Simulation summary

1. cubic AuPdSrBa in #216: r2SCAN meta-GGA reflectivity (450 nm) 53 %, reflectivity (550 nm) 47 %, reflectivity (633 nm) 49 %, reflectivity (650 nm) 49 %
2. cubic SnNiMg in #216: r2SCAN meta-GGA reflectivity (450 nm) 40 %, reflectivity (550 nm) 50 %, reflectivity (633 nm) 61 %, reflectivity (650 nm) 62 %
3. Ba3Gd2O7 in I4/mmm: r2SCAN meta-GGA reflectivity (450 nm) 4 %, reflectivity (550 nm) 21 %, reflectivity (633 nm) 33 %, reflectivity (650 nm) 34 %
4. orthorhombic RhMg2B6 in #55: r2SCAN meta-GGA reflectivity (450 nm) 42 %, reflectivity (550 nm) 44 %, reflectivity (633 nm) 44 %, reflectivity (650 nm) 44 %
5. orthorhombic Ti4CN2 in #63: r2SCAN meta-GGA reflectivity (450 nm) 46 %, reflectivity (550 nm) 53 %, reflectivity (633 nm) 56 %, reflectivity (650 nm) 57 %
6. orthorhombic Ir2PdMgO6 in #65: r2SCAN meta-GGA reflectivity (450 nm) 29 %, reflectivity (550 nm) 22 %, reflectivity (633 nm) 21 %, reflectivity (650 nm) 21 %
7. BaRhZn3 in Imma: r2SCAN meta-GGA reflectivity (450 nm) 37 %, reflectivity (550 nm) 44 %, reflectivity (633 nm) 42 %, reflectivity (650 nm) 42 %
8. orthorhombic PtCeSi2 in #63: r2SCAN meta-GGA reflectivity (450 nm) 46 %, reflectivity (550 nm) 49 %, reflectivity (633 nm) 50 %, reflectivity (650 nm) 50 %